Computed values

1. ordered Lu2Se1.5S1.5 (No. 26): GGA-PBEsol K0 75 GPa
2. MoNb2CN2 (No. 139): MACE-MPA-0 (machine-learned potential) K0 271 GPa
3. LaSr2Ca3 (No. 123): GGA-PBEsol K0 17 GPa
4. RbBaSbCl6 (No. 149): DFT-LDA (remark: doubtful: it relaxed to a cell whose proportions differ from the given one's by over 8%) K0 19 GPa
5. ZrHfPt (No. 129): HSE K0 153 GPa
6. VWMoRu (No. 216): r²SCAN K0 282 GPa
7. SrCaLa2Pt8 (No. 12): SevenNet-0 (machine-learned potential) (remark: doubtful: it relaxed to a cell whose proportions differ from the given one's by over 8%) K0 69 GPa
8. HfCuGa5 (No. 123): PET-OMat-S (machine-learned potential) K0 85 GPa